Computed values

Q: What does LAK on r2SCAN geometries give for an In atom (bonded to 5 O; 3.87 Å from the defect) at interstitial H (charge -1; as H on metal; nearest metals Zn at 1.6 Å, Ga at 1.8 Å, Ga at 2.7 Å, In at 3.1 Å and Ga at 3.3 Å) in a-InGaZnO$_{4}$ (remark: such values missed their lab check, which had only other elements; a learned potential made the glass; usually not the lowest form at this charge)?
A: The quadrupole coupling C_Q of ¹¹⁵In is -183 MHz.